Computed values

crystal; space group; case; method; εzz (z normal to the (001) plane) [%]
K2CuAuCl6; I4/mmm; +1.5% biaxial strain in the (001) plane; DFT-HSE06; -0.588
Ga1 Ni2 Ti1; P4/mmm, #123; under biaxial strain of -1.6% in the (001) plane; DFT-r2SCAN; 2.019
FeCo2PtN; P4/mmm; -2% biaxial strain in the (001) plane; DFT-PBEsol; 1.528
F8 Na2 U1; I4/mmm, #139; under biaxial strain of +1.2% in the (001) plane; DFT-HSE06; -0.479
Ni2AuZn; I4/mmm; -2.25% biaxial strain in the (001) plane; DFT-r2SCAN; 3.718
Ba2 S6 Sn1 Ti1; P4mm, #99; under biaxial strain of -1.6% in the (001) plane; DFT-r2SCAN; 3.107
Gd1 Ge2 Mn1 Ru1; I-4m2, #119; under biaxial strain of +1% in the (001) plane; DFT-PBEsol; -0.913
Ba1 Cr1 S2; P4/nmm, #129; under biaxial strain of -1.5% in the (001) plane; DFT-PBEsol; 0.528
Lu1 Sc1 Si1; I4/mmm, #139; under biaxial strain of -1% in the (001) plane; DFT-r2SCAN; 0.372
Sc2HfZr3Zn6; I4mm; +1% biaxial strain in the (001) plane; DFT-r2SCAN; -1.406
Cu4 Zn5; I4/mmm, #139; under biaxial strain of -1% in the (001) plane; DFT-r2SCAN; 1.717
ordered LaP0.2Sb0.8; I4/mmm, #139; under biaxial strain of +3.6% in the (001) plane; DFT-r2SCAN; -0.959